* SbNbO4 (space group Cmc2_1): HSE06 hybrid DFT longest Sb–neighbour distance in the first coordination sphere 2.184 Å
* Ga2AsSb (space group Cm), -1.5% [100] uniaxial strain: r2SCAN meta-GGA longest Sb–neighbour distance in the first coordination sphere 2.647 Å, ⟨ε⊥⟩ 0.291 %
* BaSbAs (space group Amm2): r2SCAN meta-GGA longest Sb–neighbour distance in the first coordination sphere 3.698 Å
* Zn2Ge2P3Sb (space group C2), -2.4% [010] uniaxial strain: HSE06 hybrid DFT longest Sb–neighbour distance in the first coordination sphere 2.592 Å, ⟨ε⊥⟩ 0.755 %
* Al4N2PSb (space group Pm), +1% [001] uniaxial strain: GGA-PBEsol longest Sb–neighbour distance in the first coordination sphere 2.642 Å, ⟨ε⊥⟩ -0.291 %
* Al3PSb2 (space group Imm2): r2SCAN meta-GGA longest Sb–neighbour distance in the first coordination sphere 2.675 Å
* thallium(I) hexafluoroantimonate (TlSbF6) (space group C2/m), -0.5% (001) biaxial strain: GGA-PBEsol longest Sb–neighbour distance in the first coordination sphere 1.911 Å
* Al3As2Sb (space group Imm2), +4.5% (010) biaxial strain: r2SCAN meta-GGA longest Sb–neighbour distance in the first coordination sphere 2.708 Å, out-of-plane strain normal to (010) -2.096 %
* In6P4SbAs (space group Cm), -1.5% biaxial strain in the (010) plane: r2SCAN meta-GGA longest Sb–neighbour distance in the first coordination sphere 2.751 Å, out-of-plane strain normal to (010) 1.079 %
* Sb2S3 (space group P21/c), +1.6% biaxial strain in the (010) plane: r2SCAN+D3(BJ) longest Sb–neighbour distance in the first coordination sphere 2.524 Å, out-of-plane strain normal to (010) -0.841 %
* SbO2At (space group Cmcm), -2% biaxial strain in the (001) plane: r2SCAN+D3(BJ) longest Sb–neighbour distance in the first coordination sphere 2.127 Å, out-of-plane strain normal to (001) 1.047 %
* Sr2CdSb2 (space group Cmc2_1): HSE06 hybrid DFT longest Sb–neighbour distance in the first coordination sphere 3.444 Å
* BaSr3SbBr5 (space group Imm2): r2SCAN meta-GGA longest Sb–neighbour distance in the first coordination sphere 3.428 Å
* In4AsSb3 (space group Pmm2), -2% biaxial strain in the (001) plane: r2SCAN meta-GGA longest Sb–neighbour distance in the first coordination sphere 2.831 Å, out-of-plane strain normal to (001) 2.102 %
* Ca2BiSb2 (space group Immm): r2SCAN meta-GGA longest Sb–neighbour distance in the first coordination sphere 3.433 Å
* In4GaP4Sb (space group Imm2), at 3 GPa: HSE06 hybrid DFT longest Sb–neighbour distance in the first coordination sphere 2.719 Å, ΔV/V0 -4.088 %
* Ba4Pt2ZnCuSb4 (space group Imm2), -3% [001] uniaxial strain: r2SCAN meta-GGA longest Sb–neighbour distance in the first coordination sphere 2.705 Å, ⟨ε⊥⟩ 0.931 %
* InGa2Al3As4Sb2 (space group Cm), -3% [100] uniaxial strain: r2SCAN meta-GGA longest Sb–neighbour distance in the first coordination sphere 2.751 Å, ⟨ε⊥⟩ 0.794 %
* Co2SbAsS2 (space group P2_1), +1% [001] uniaxial strain: HSE06 hybrid DFT longest Sb–neighbour distance in the first coordination sphere 2.483 Å, ⟨ε⊥⟩ -0.114 %
* SrCaCdAsSb (space group Cmc2_1), -2% [100] uniaxial strain: HSE06 hybrid DFT longest Sb–neighbour distance in the first coordination sphere 3.385 Å, ⟨ε⊥⟩ 0.660 %
* Sb4Se3 (space group Pnma): r2SCAN+D3(BJ) longest Sb–neighbour distance in the first coordination sphere 2.881 Å
* chalcostibite copper antimony disulphide (space group Pnma), -1% [001] uniaxial strain: r2SCAN meta-GGA longest Sb–neighbour distance in the first coordination sphere 2.587 Å, ⟨ε⊥⟩ 0.232 %